DFT results

With r2SCAN, we obtain for CaB2O4 [P63] a formation energy of -2.89 eV/atom. In experiments on CaB2O4 (Pbcn), the formation enthalpy is -2022.1 kJ/mol (298 K).

With r2SCAN, we obtain for triclinic Zn₂HfGeO₆ [P1̄] a formation energy of -2.30 eV/atom.

Calculations on BaFeTe3 [P1] with r2SCAN yield a formation energy of -0.86 eV/atom.

Calculations on monoclinic NiW₂O₇ [C2/m] with r2SCAN+U+rVV10 yield a formation energy of -1.76 eV/atom.

Calculations on monoclinic SrTiF₆ [P2/c] with r2SCAN yield a formation energy of -3.93 eV/atom.

With r2SCAN, we obtain for orthorhombic NbRuIn₂Sn₃ [Pmm2] a formation energy of -0.07 eV/atom.

Calculations on orthorhombic Ga₂HfO₅ [Pnnm] with r2SCAN yield a formation energy of -2.63 eV/atom.

With r2SCAN+U, we obtain for HfV4O6 [P-31m] a formation energy of -2.53 eV/atom.